When Mg$_2$ZnO$_3$ in P6$_3$mc is calculated with BLYP (remark: doubtful: it includes the strain energy of another functional's geometry), the total energy with respect to the P3m1 configuration with 17% unlike-atom pairs is -3.091 meV per atom.
When MgZnO2 in P3m1 (P3m1 order with 33% unlike pairs) is calculated with DFT (PBE), the total energy with respect to the P3m1 configuration with 17% unlike-atom pairs is -2.943 meV per atom.
We ran GFN1-xTB (tight binding) on ordered Ga$_{0.5}$Al$_{0.5}$As in P3m1 (P3m1 ordering, 33% unlike pairs) and found that its total energy with respect to the P3m1 configuration with 17% unlike-atom pairs is -8.280 meV per atom.
When In4Se3S in P3m1 (P3m1 order with 0% unlike pairs) is calculated with PBE+D3 (remark: doubtful: it includes the strain energy of another functional's geometry), the total energy with respect to the P3m1 configuration with 17% unlike-atom pairs is -0.087 meV per atom.